Computed values

We ran r²SCAN on CoRh2Se6 in C2/m, monoclinic and found that its elastic constant C44 is 49.7 GPa, its elastic constant C55 is 65.6 GPa, its elastic constant C66 is 50.2 GPa, its elastic constant C15 is 18.6 GPa, its elastic constant C25 is -8.7 GPa and its elastic constant C35 is 13.3 GPa. When Ti2Ge3Si in Pmma is calculated with r²SCAN, the elastic constant C11 is 272 GPa, the elastic constant C12 is 84.7 GPa, the elastic constant C13 is 66.7 GPa, the elastic constant C22 is 242 GPa, the elastic constant C23 is 60.9 GPa and the elastic constant C33 is 171 GPa. When C8H10CuNS in R3 is calculated with r2SCAN+rVV10, the elastic constant C11 is 20.2 GPa, the elastic constant C12 is 7.5 GPa, the elastic constant C13 is 9.2 GPa, the elastic constant C33 is 16.1 GPa, the elastic constant C44 is 7.0 GPa and the elastic constant C14 is -2.6 GPa. When SmSnF7 in P21/c, monoclinic is calculated with r²SCAN, the elastic constant C46 is -22.7 GPa.